Simulation summary

## 4H-SiC [P63mc], B on C's site next to P on C's site, 4H polytype, charge +1, spin 1/2, on the quasi-cubic site of C and the quasi-cubic site of C, about C1 symmetry, nucleus: Si with 3 C at 1.88 to 1.89 Å and 1 B at 1.94 Å, 1.94 Å from the atom with the most spin, mean of 2 alike
r2SCAN on HSE06 geometries results
remark: the isotropic part lacks core polarization
²⁹Si Fermi contact term: 18.4 MHz
A$_{dip}$(²⁹Si) (A∥ = A$_{iso}$ + 2A_dip): 0.48 MHz

## Si, substitutional Be impurity, charge -1, spin 1/2, about Cs symmetry, nucleus: Si with 4 Si at 2.36 to 2.37 Å, 2.36 Å from the atom with the most spin, mean of 2 alike
HSE06 results
remark: probably depends on the cell's size; the isotropic part lacks core polarization
²⁹Si Fermi contact term: -0.04 MHz
A$_{dip}$(²⁹Si) (A∥ = A$_{iso}$ + 2A_dip): -3.04 MHz